| Compound | Space group | System | Method | Result |
|---|---|---|---|---|
| wurtzite GaN | P6₃mc, No. 186 | interstitial Mo (Moᵢ), charge +1, spin 1/2, about C3v symmetry, nucleus: N with 4 Ga at 1.93 to 2.07 Å and 1 Mo at 2.36 Å, 2.36 Å from the atom with the most spin, mean of 3 alike | r²SCAN on HSE06 geometries | quadrupole coupling eQVzz/h of ¹⁴N 0.51 MHz; net spin on the atom (in its Voronoi cell) 0.006 electrons |
| second transition state in the aqueous cleavage of the Si-O bond of Si(OH)2F-OH by water | - | 3 further explicit waters, in pure water, associative path; at this point: 2 H transfers | B3LYP-D4/C-PCM | Si-O distance (bond to the leaving group) 1.678 Å; magnitude of the imaginary frequency 585 cm-1 |